{"formula": "In2GaAs2Sb", "sg": "Cm", "case": "(010) surface, 4.3 Å film", "xc": "DFT-PBEsol", "E_vac − E_CBM [eV]": 3.7}
{"formula": "LuScO3", "sg": "P3m1", "case": "(11-20) surface, 3.4 Å film", "xc": "DFT (LDA)", "IP [eV]": 5.3}
{"formula": "Br1 I5 Rb2 Si1", "sg": "I4mm", "case": "(100) facet, 7.9 Å film", "xc": "DFT-r2SCAN", "computed minimum direct energy gap [eV]": 1.061}
{"formula": "Ga4 S2 Se1 Te1", "sg": "Cm", "xc": "MACE-MPA-0+D3(BJ) (machine-learned potential)", "B0 [GPa]": 33}